Simulation summary

Q: What does N12 give for Zr<sub>2</sub>HfSiO<sub>8</sub> (I-4, #82)?
A: The electron effective mass is 3.29 m_0.

Task: estimate the r²SCAN result for BaPb<sub>2</sub>SrO<sub>4</sub> (Cmmm, #65) (remark: doubtful).
Answer: electron effective mass 0.18 m_0

Task: estimate the MS1 result for Pb<sub>4</sub>Cd<sub>2</sub>S<sub>3</sub>Se<sub>3</sub> (C2/m, #12) (remark: doubtful).
Answer: electron effective mass 0.19 m_0

Q: What does r2SCAN+D3(BJ) give for a sheet of In3Ga5Se4S4 (Pm) (1 layer)?
A: The electron effective mass is 0.26 m_0.

Task: estimate the HSEsol result for a nanosheet of Na<sub>2</sub>ZrCl<sub>6</sub> (R-3, #148) (2 monolayers) (remark: doubtful: the result may have an error that comes from the set-up or the analysis).
Answer: electron effective mass 2.49 m_0

Q: What does rVV10 give for ZrBrCl (P2<sub>1</sub>/m, #11) (remark: doubtful: the gap is so narrow that the bands may be inverted)?
A: The electron effective mass is 0.59 m_0.

Q: What does mTASK give for SiCO<sub>4</sub> (P1, #1)?
A: The electron effective mass is 0.67 m_0.

Task: estimate the HISS result for CaGa<sub>2</sub>SnO<sub>6</sub> (R-3, #148).
Answer: electron effective mass 0.38 m_0

Q: What does optB86b-vdW give for Al<sub>5</sub>P<sub>2</sub>As<sub>2</sub>Sb (Cm, #8) (remark: doubtful)?
A: The electron effective mass is 0.33 m_0.

Task: estimate the r2SCAN+D4 result for Zn<sub>5</sub>SSe<sub>2</sub>Te<sub>2</sub> (I-4m2, #119).
Answer: electron effective mass 0.13 m_0

Task: estimate the r2SCAN+rVV10 result for Pb2Sn2TeSe3 (Cm).
Answer: electron effective mass 0.22 m_0

Task: estimate the AM05 result for double perovskite Cs<sub>2</sub>AgAuCl<sub>6</sub> (I4/mmm, #139).
Answer: electron effective mass 0.65 m_0

Task: estimate the PBEsol result for KRbCd<sub>2</sub>F<sub>6</sub> (Fm-3m, #225).
Answer: electron effective mass 0.43 m_0

Task: estimate the r²SCAN result for Ba<sub>4</sub>AgAuO<sub>4</sub>F<sub>2</sub> (C2/m, #12) (remark: doubtful).
Answer: electron effective mass 0.91 m_0

Task: estimate the HISS result for Ti<sub>3</sub>Pt<sub>2</sub>NiSi<sub>3</sub> (Imm2, #44).
Answer: electron effective mass 1.14 m_0

Task: estimate the PBEsol result for Mg<sub>2</sub>Cd<sub>4</sub>Se<sub>2</sub>S<sub>3</sub>Te (Cm, #8).
Answer: electron effective mass 0.12 m_0